Relaxed structures from a DFT study of these cases, among others:
- the reaction Zr(OCH3)* + F* + CH3OH(g) → Zr(OCH3)2* + HF(g) at the added Zr atom (originally bonded to 6 F) on β-ZrF4(100) with one added ZrF4 unit
- the reaction Zr(OCH3)2* + 2 F* → ZrF2(OCH3)2(g) at the added Zr atom (originally bonded to 6 F) on β-ZrF4(100) with one added ZrF4 unit
- the reaction Zr* + 4 F* → ZrF4(g) at the added Zr atom (originally bonded to 6 F) on β-ZrF4(100) with one added ZrF4 unit
- the reaction Zr* + 4 F* + 2 CH3OH(g) → ZrF2(OCH3)2(g) + 2 HF(g) at the added Zr atom (originally bonded to 6 F) on β-ZrF4(100) with one added ZrF4 unit
- the etch reaction ZrF4(s) + 2 CH3OH(g) → ZrF2(OCH3)2(g) + 2 HF(g) of bulk ZrF4 (C2/c)
- the reaction Zr(OCH3)* + F* + Si(CH3)3(OCH3)(g) → Zr(OCH3)2* + SiF(CH3)3(g) at the added Zr atom (originally bonded to 6 F) on β-ZrF4(100) with one added ZrF4 unit
- the reaction Zr* + 4 F* + 2 Si(CH3)3(OCH3)(g) → ZrF2(OCH3)2(g) + 2 SiF(CH3)3(g) at the added Zr atom (originally bonded to 6 F) on β-ZrF4(100) with one added ZrF4 unit
- the added Zr atom (originally bonded to 6 F) carrying 1 OCH3 (the surface has 1 F fewer) on β-ZrF4(100) with one added ZrF4 unit

They can include metastable forms and reference structures, such as a clean host or a free molecule. Learned potentials proposed many of the starting structures, and made any amorphous part.

A slab (C2F130H6O2Zr33), relaxed in r2SCAN+rVV10 with the first 54 atoms held:
173
Lattice="12.5928 0 0 3.1541 12.1914 0 0 0 35" pbc="T T F"
F 8.293 0.229 6.013
F 3.203 1.425 6
F 3.574 6.325 6.014
F 11.076 7.521 6
F 10.513 4.226 6.604
F 6.764 6.041 6.618
F 5.794 10.322 6.604
F 14.638 12.137 6.617
F 1.495 4.386 6.896
F 9.369 10.482 6.896
F 5.878 0.895 7.079
F 13.751 6.991 7.079
F 4.005 3.724 7.285
F 11.879 9.819 7.285
Zr 4.113 1.719 7.613
Zr 2.83 5.574 7.57
Zr 11.987 7.815 7.613
Zr 10.704 11.67 7.57
F 10.845 2.102 8.087
F 6.126 8.197 8.088
F 8.74 5.354 8.188
F 4.021 11.45 8.188
F 11.486 5.972 8.32
F 6.767 12.068 8.32
F 4.787 5.819 8.4
F 12.66 11.915 8.4
Zr 11.532 0.152 8.48
Zr 10.416 4.125 8.471
Zr 6.812 6.248 8.48
Zr 5.697 10.221 8.471
F 7.436 0.999 9.049
F 2.662 2.151 9
F 2.717 7.094 9.049
F 10.536 8.247 9.001
F 0.376 1.393 9.327
F 5.309 2.244 9.284
F 8.855 3.015 9.265
F 12.305 3.808 9.312
F 6.688 4.335 9.289
F 8.249 7.488 9.327
F 13.182 8.34 9.285
F 4.135 9.111 9.265
F 7.586 9.904 9.312
F 14.561 10.431 9.289
F 2.225 4.56 9.396
F 10.1 10.656 9.396
F 10.72 0.757 10.428
Zr 7.088 2.545 10.386
Zr 1.327 2.974 10.4
F 10.132 5.055 10.414
F 6.001 6.853 10.428
Zr 2.369 8.641 10.386
Zr 9.201 9.069 10.4
F 5.413 11.15 10.414
F 6.209 0.974 11.449
F 14.051 7.056 11.429
F 11.034 9.429 11.393
F 1.844 1.198 11.456
F 8.644 1.626 11.487
F 3.091 3.371 11.5
F 5.621 3.513 11.542
F 8.04 4.025 11.468
F 13.41 4.642 11.549
F 9.704 7.299 11.46
F 3.92 7.735 11.509
F 7.543 8.554 11.542
F 3.322 10.141 11.472
F 12.287 2.456 11.565
F 13.523 9.569 11.584
F 8.668 10.721 11.555
F 12.232 0.1 12.348
Zr 9.38 5.379 12.338
F 7.484 6.164 12.308
Zr 4.672 11.488 12.349
Zr 10.605 1.463 12.367
F 10.303 3.481 12.377
Zr 5.892 7.559 12.367
F 5.58 9.594 12.412
F 5.087 5.703 12.824
F 11.39 5.685 12.779
F 6.676 11.805 12.757
F 13.012 11.777 12.783
F 10.601 11.353 12.943
F 4.636 1.799 13.127
Zr 12.136 9.925 13.124
Zr 4.309 3.808 13.175
F 2.683 5.174 13.228
Zr 13.396 5.994 13.168
F 12.44 7.894 13.218
Zr 8.692 12.097 13.17
F 2.226 7.456 13.823
F 10.371 9.026 13.776
F 1.497 0.618 13.991
F 9.27 1.787 13.976
F 2.65 2.783 14.002
F 6.272 3.596 14.041
F 13.056 4.003 14.005
F 8.656 4.31 14.021
F 9.341 6.697 13.956
F 7.158 7.919 14.009
F 4.648 7.952 14.047
F 6.891 1.177 14.13
F 11.784 1.839 14.089
F 8.372 10.265 14.1
F 3.878 10.41 14.067
F 13.98 9.767 14.16
F 4.765 0.307 15.112
Zr 0.971 2.316 15.122
F 4.207 4.442 15.135
F 12.907 6.223 15.115
Zr 8.902 8.393 15.092
Zr 3.054 8.8 15.104
F 11.82 10.816 15.056
Zr 7.851 2.741 15.17
F 10.805 7.632 15.723
F 3.536 6.915 16.069
F 7.271 9.171 16.141
F 0.177 0.685 16.222
F 9.637 3.138 16.151
F 1.916 3.851 16.198
F 14.043 8.189 16.226
F 8.272 0.958 16.302
F 2.588 1.447 16.276
F 6.095 2.32 16.322
F 9.733 9.877 16.308
F 7.503 4.376 16.438
F 15.065 10.403 16.438
F 12.181 3.085 16.496
F 8.374 6.931 16.46
F 4.636 9.162 16.472
Zr 4.511 1.2 17.032
Zr 3.351 5.117 17.045
Zr 11.182 11.174 17.037
Zr 12.365 7.242 17.106
F 12.18 9.402 17.087
F 5.431 5.474 17.158
F 6.799 11.494 17.215
F 11.457 5.414 17.274
F 9.374 12.151 17.312
F 14.078 5.938 17.378
F 4.02 3.171 17.484
F 13.121 11.784 17.583
Zr 6.117 9.686 17.86
Zr 15.172 11.826 17.885
Zr 10.727 3.5 17.984
Zr 7.324 5.809 17.983
F 6.243 7.609 17.994
F 10.539 7.782 18.121
F 4.492 11.194 18.059
F 9.195 4.922 18.254
F 11.768 1.544 18.457
F 8.044 9.572 18.532
F 9.34 2.353 18.669
F 4.487 1.061 18.919
F 3.499 5.369 18.906
F 12.96 7.62 18.871
O 10.733 10.492 18.95
H 8.05 0.344 19.16
F 6.718 4.764 19.421
F 8.297 7.086 19.384
F 11.609 4.018 19.579
F 14.863 11.045 19.573
F 5.614 9.527 19.671
C 10.784 11.697 19.748
Zr 9.63 8.701 19.768
H 9.786 11.979 20.078
H 11.456 11.54 20.591
O 10.771 7.79 20.94
H 12.522 6.752 21.135
F 8.873 9.893 21.065
C 11.61 6.952 21.699
H 11.096 6.011 21.902
H 11.856 7.443 22.642

A slab (C2F130H6O2Zr33), relaxed in r2SCAN+rVV10 with the first 54 atoms held:
173
Lattice="12.5928 0 0 3.1541 12.1914 0 0 0 35" pbc="T T F"
F 8.293 0.229 6.013
F 3.203 1.425 6
F 3.574 6.325 6.014
F 11.076 7.521 6
F 10.513 4.226 6.604
F 6.764 6.041 6.618
F 5.794 10.322 6.604
F 14.638 12.137 6.617
F 1.495 4.386 6.896
F 9.369 10.482 6.896
F 5.878 0.895 7.079
F 13.751 6.991 7.079
F 4.005 3.724 7.285
F 11.879 9.819 7.285
Zr 4.113 1.719 7.613
Zr 2.83 5.574 7.57
Zr 11.987 7.815 7.613
Zr 10.704 11.67 7.57
F 10.845 2.102 8.087
F 6.126 8.197 8.088
F 8.74 5.354 8.188
F 4.021 11.45 8.188
F 11.486 5.972 8.32
F 6.767 12.068 8.32
F 4.787 5.819 8.4
F 12.66 11.915 8.4
Zr 11.532 0.152 8.48
Zr 10.416 4.125 8.471
Zr 6.812 6.248 8.48
Zr 5.697 10.221 8.471
F 7.436 0.999 9.049
F 2.662 2.151 9
F 2.717 7.094 9.049
F 10.536 8.247 9.001
F 0.376 1.393 9.327
F 5.309 2.244 9.284
F 8.855 3.015 9.265
F 12.305 3.808 9.312
F 6.688 4.335 9.289
F 8.249 7.488 9.327
F 13.182 8.34 9.285
F 4.135 9.111 9.265
F 7.586 9.904 9.312
F 14.561 10.431 9.289
F 2.225 4.56 9.396
F 10.1 10.656 9.396
F 10.72 0.757 10.428
Zr 7.088 2.545 10.386
Zr 1.327 2.974 10.4
F 10.132 5.055 10.414
F 6.001 6.853 10.428
Zr 2.369 8.641 10.386
Zr 9.201 9.069 10.4
F 5.413 11.15 10.414
F 14.053 7.055 11.429
F 11.032 9.438 11.395
F 6.187 0.982 11.452
F 1.844 1.197 11.457
F 8.64 1.62 11.487
F 3.1 3.368 11.492
F 8.041 4.02 11.469
F 9.711 7.303 11.457
F 3.921 7.736 11.509
F 7.546 8.557 11.547
F 3.324 10.139 11.474
F 8.675 10.731 11.543
F 12.289 2.455 11.567
F 5.621 3.5 11.554
F 13.413 4.635 11.559
F 13.522 9.575 11.578
F 12.232 0.098 12.347
Zr 9.381 5.383 12.332
F 7.489 6.164 12.29
Zr 10.608 1.464 12.366
F 10.303 3.481 12.369
Zr 5.89 7.559 12.367
F 5.585 9.597 12.419
Zr 4.673 11.486 12.351
F 5.088 5.704 12.822
F 11.389 5.683 12.775
F 6.68 11.817 12.764
F 13.01 11.779 12.781
F 10.601 11.353 12.964
Zr 12.142 9.924 13.118
F 4.629 1.798 13.196
Zr 4.303 3.81 13.176
F 2.685 5.184 13.221
Zr 13.393 5.995 13.174
F 12.436 7.893 13.199
Zr 8.698 12.096 13.17
F 2.217 7.457 13.828
F 10.39 9.037 13.791
F 9.348 6.711 13.948
F 1.499 0.609 13.994
F 9.29 1.798 13.976
F 2.613 2.801 13.967
F 13.047 4.022 14.036
F 8.661 4.322 14.015
F 7.148 7.881 14.009
F 4.64 7.952 14.047
F 8.346 10.226 14.037
F 6.913 1.226 14.067
F 11.799 1.832 14.091
F 6.267 3.631 14.051
F 3.871 10.405 14.07
F 13.974 9.763 14.155
Zr 0.978 2.31 15.126
F 4.184 4.426 15.138
F 12.882 6.252 15.115
Zr 8.889 8.402 15.079
Zr 3.046 8.796 15.112
F 11.845 10.837 15.067
F 4.9 0.242 15.159
Zr 7.85 2.757 15.154
F 10.776 7.665 15.748
F 9.628 3.134 16.142
F 3.522 6.904 16.063
F 7.233 9.182 16.085
F 2.671 1.441 16.207
F 1.919 3.815 16.235
F 14.033 8.2 16.236
F 9.708 9.96 16.248
F 0.235 0.684 16.256
F 8.265 0.929 16.257
F 6.119 2.309 16.319
F 7.501 4.388 16.429
F 15.04 10.428 16.421
F 12.169 3.063 16.492
F 8.352 6.955 16.457
F 4.612 9.153 16.493
Zr 11.18 11.181 17.013
Zr 4.543 1.195 17.057
Zr 3.352 5.112 17.053
Zr 12.349 7.238 17.125
F 12.158 9.414 17.093
F 5.427 5.49 17.151
F 6.826 11.49 17.195
F 11.465 5.397 17.261
F 14.074 5.927 17.369
F 6.281 0.004 17.469
F 4.053 3.17 17.49
F 13.087 11.776 17.645
Zr 6.141 9.687 17.841
Zr 15.169 11.813 17.893
Zr 10.719 3.491 17.98
Zr 7.326 5.815 17.987
F 6.231 7.618 18.011
F 4.498 11.183 18.051
F 9.195 4.923 18.242
F 10.551 7.722 18.156
F 8.095 9.532 18.41
F 11.756 1.525 18.464
F 9.328 2.348 18.642
F 4.372 1.053 18.936
F 3.502 5.367 18.913
F 13.01 7.654 18.854
F 10.683 10.415 18.869
F 6.702 4.752 19.403
F 8.288 7.066 19.395
F 11.608 4.003 19.574
F 14.909 10.994 19.568
F 5.741 9.611 19.688
Zr 9.606 8.709 19.802
O 10.853 7.874 20.938
O 8.669 9.764 21.069
H 7.704 11.576 21.14
H 11.713 6.082 21.436
H 12.809 7.475 21.375
C 11.81 7.145 21.663
C 7.89 10.698 21.766
H 6.932 10.249 22.032
H 11.662 7.306 22.733
H 8.409 11.01 22.675

A slab (C2F130H6O2Zr33), relaxed in r2SCAN+rVV10 with the first 54 atoms held:
173
Lattice="12.5928 0 0 3.1541 12.1914 0 0 0 35" pbc="T T F"
F 8.293 0.229 6.013
F 3.203 1.425 6
F 3.574 6.325 6.014
F 11.076 7.521 6
F 10.513 4.226 6.604
F 6.764 6.041 6.618
F 5.794 10.322 6.604
F 14.638 12.137 6.617
F 1.495 4.386 6.896
F 9.369 10.482 6.896
F 5.878 0.895 7.079
F 13.751 6.991 7.079
F 4.005 3.724 7.285
F 11.879 9.819 7.285
Zr 4.113 1.719 7.613
Zr 2.83 5.574 7.57
Zr 11.987 7.815 7.613
Zr 10.704 11.67 7.57
F 10.845 2.102 8.087
F 6.126 8.197 8.088
F 8.74 5.354 8.188
F 4.021 11.45 8.188
F 11.486 5.972 8.32
F 6.767 12.068 8.32
F 4.787 5.819 8.4
F 12.66 11.915 8.4
Zr 11.532 0.152 8.48
Zr 10.416 4.125 8.471
Zr 6.812 6.248 8.48
Zr 5.697 10.221 8.471
F 7.436 0.999 9.049
F 2.662 2.151 9
F 2.717 7.094 9.049
F 10.536 8.247 9.001
F 0.376 1.393 9.327
F 5.309 2.244 9.284
F 8.855 3.015 9.265
F 12.305 3.808 9.312
F 6.688 4.335 9.289
F 8.249 7.488 9.327
F 13.182 8.34 9.285
F 4.135 9.111 9.265
F 7.586 9.904 9.312
F 14.561 10.431 9.289
F 2.225 4.56 9.396
F 10.1 10.656 9.396
F 10.72 0.757 10.428
Zr 7.088 2.545 10.386
Zr 1.327 2.974 10.4
F 10.132 5.055 10.414
F 6.001 6.853 10.428
Zr 2.369 8.641 10.386
Zr 9.201 9.069 10.4
F 5.413 11.15 10.414
F 14.052 7.056 11.428
F 11.03 9.43 11.397
F 6.204 0.977 11.452
F 1.844 1.198 11.456
F 8.644 1.623 11.486
F 3.094 3.372 11.498
F 5.621 3.51 11.545
F 8.041 4.021 11.47
F 9.705 7.3 11.46
F 3.921 7.735 11.509
F 7.545 8.556 11.543
F 3.322 10.139 11.475
F 8.67 10.726 11.549
F 12.288 2.456 11.567
F 13.413 4.639 11.554
F 13.521 9.573 11.579
F 12.232 0.1 12.347
Zr 9.38 5.38 12.336
F 7.486 6.163 12.3
Zr 4.672 11.487 12.35
Zr 10.606 1.464 12.366
F 10.303 3.481 12.376
Zr 5.892 7.559 12.366
F 5.582 9.595 12.414
F 5.088 5.704 12.827
F 11.39 5.685 12.776
F 6.677 11.809 12.76
F 13.011 11.779 12.783
F 10.601 11.351 12.95
F 4.635 1.8 13.145
Zr 12.14 9.925 13.122
Zr 4.307 3.809 13.176
F 2.684 5.176 13.233
Zr 13.395 5.995 13.171
F 12.44 7.894 13.211
Zr 8.694 12.097 13.168
F 2.224 7.457 13.819
F 10.386 9.027 13.793
F 1.497 0.615 13.992
F 9.272 1.792 13.974
F 2.639 2.787 13.99
F 6.276 3.604 14.04
F 13.05 4.008 14.014
F 8.659 4.317 14.022
F 9.347 6.703 13.955
F 7.158 7.902 14.004
F 4.647 7.952 14.047
F 6.895 1.185 14.122
F 11.786 1.833 14.092
F 8.369 10.252 14.077
F 3.879 10.408 14.07
F 13.982 9.768 14.152
F 4.791 0.291 15.123
Zr 0.971 2.315 15.122
F 4.207 4.426 15.14
F 12.896 6.233 15.114
Zr 8.898 8.395 15.087
Zr 3.049 8.796 15.104
F 11.833 10.824 15.059
Zr 7.851 2.748 15.167
F 10.777 7.637 15.76
F 9.636 3.137 16.146
F 3.525 6.905 16.057
F 7.239 9.177 16.1
F 0.203 0.681 16.236
F 1.92 3.842 16.206
F 14.033 8.196 16.222
F 8.27 0.956 16.297
F 2.609 1.451 16.257
F 6.096 2.322 16.319
F 9.719 9.905 16.286
F 7.504 4.378 16.446
F 15.056 10.409 16.425
F 12.179 3.075 16.495
F 8.353 6.949 16.465
F 4.619 9.146 16.486
Zr 4.517 1.203 17.033
Zr 3.355 5.115 17.049
Zr 11.177 11.179 17.027
Zr 12.367 7.238 17.13
F 12.15 9.401 17.093
F 5.436 5.488 17.155
F 6.792 11.5 17.199
F 11.466 5.402 17.279
F 9.38 12.168 17.339
F 14.081 5.931 17.377
F 4.029 3.168 17.499
F 13.113 11.773 17.592
Zr 6.13 9.688 17.839
Zr 15.169 11.817 17.883
Zr 10.725 3.497 17.986
Zr 7.329 5.816 17.993
F 6.235 7.619 18.022
F 4.487 11.165 18.065
F 10.562 7.737 18.185
F 9.195 4.926 18.257
F 11.75 1.529 18.449
F 8.088 9.563 18.422
F 9.327 2.356 18.664
F 4.465 1.041 18.925
F 3.513 5.374 18.906
F 13.018 7.665 18.852
O 10.711 10.51 18.958
H 8.088 0.344 19.201
F 6.711 4.776 19.429
F 8.307 7.098 19.384
F 11.632 3.978 19.57
F 14.87 11.047 19.578
F 5.756 9.617 19.694
Zr 9.612 8.745 19.77
C 10.783 11.705 19.767
H 9.785 12.021 20.071
H 11.427 11.519 20.626
F 10.85 7.933 20.951
O 8.685 9.741 21.083
H 7.647 11.481 21.418
C 7.87 10.53 21.91
H 6.931 10.01 22.1
H 8.38 10.722 22.857
